First-principles data

1. Au1 Be5 [F-43m]: r2SCAN meta-GGA elastic shear modulus 131 GPa, modulus of elasticity in tension 302 GPa, negative ratio of transverse to axial strain 0.15, ρ 7.09 g/cm^3, bulk modulus 145 GPa, elastic anisotropy (universal index) 0.02
2. La1 Si3 Sr1 [Cmcm]: r2SCAN meta-GGA C_abs/V of a small sphere in water (400–700 nm) 16 μm²/μm³, C_abs/V of a small sphere in water (700–1350 nm) 7.3 μm²/μm³